Task: estimate the r2SCAN meta-GGA result for YSc$_{5}$C$_{2}$ (C2/m, monoclinic).
Answer: Y–neighbour distance averaged over the 2 closest atoms 2.500 Å and Sc–neighbour distance averaged over the 2 closest atoms 2.281 Å